With r2SCAN, we obtain for orthorhombic In<sub>5</sub>NiPd<sub>6</sub> [Immm] an average QTAIM charge of Ni of 0.19 e, an average QTAIM charge of Pd of -0.57 e and an average QTAIM charge of In of 0.65 e.